Simulation summary

Li$_{3}$Bi (P6$_{3}$/mmc), -1.6% uniaxial deformation along [0001] / DFT (PBE) / softest optical mode frequency at q = 0 (negative if unstable) 37.65 cm⁻¹